Simulation summary

1. a-In–Ga–Zn–O with cation ratio In:Ga:Zn = 3:1:2, quenched structure 6, no defects: HSE06 ΔSCF on r2SCAN geometries (remark: such values missed their lab check; a learned potential made the glass) change in the mean binding-energy difference O 1s less In 3d (relative to crystalline In2O3) -0.08 eV, change in the mean binding-energy difference O 1s less Ga 2p (relative to crystalline β-Ga2O3) -0.36 eV, change in the mean binding-energy difference O 1s less Zn 2p (relative to crystalline ZnO) -0.35 eV
2. amorphous SiO2 with 4.1 OH per nm², etch step (*O)3SiF + HCl(g) → (*O)2SiClF + *OH (HCl breaking the Si-O back bond), at a site where one Si atom starts bonded to F at 1.58, O at 1.60, O at 1.61, O at 1.63 Å, 1.45 nm² cell: r2SCAN+rVV10 (remark: not checked against measurements; one patch of a glass that a learned potential made; one site of one small amorphous model; the reference surface relaxed to a lower form; the surface is metastable, as it has a lower form) adsorption energy before reaction (negative if bound) -0.35 eV, reaction energy (from the separated reactants to the product) -0.70 eV
3. gaseous SnCl3(OEt)⁺, doublet, cation of: trichloro(ethoxo)tin: ωB97X-D3(BJ) (remark: the ion is at best metastable) highest Hirshfeld spin population on one Cl atom 0.01, Hirshfeld spin population on the ethoxo ligand 0.98
4. bare RuAl(110), O atom (in CO; bonded to C) of reacted Mo(CO)6 (split into C5MoO5 (on Al and Ru) and CO (on Al and Ru)), coverage 1.00 per nm²: r2SCAN on r2SCAN+rVV10 geometries (remark: other products may be lower) Bader charge of O (ground state) -1.11 e, Bader charge of O (with the core hole, counting its charge) -0.74 e, adsorbate's gain of Bader electrons with the core hole (which overstates the charge transfer) 0.97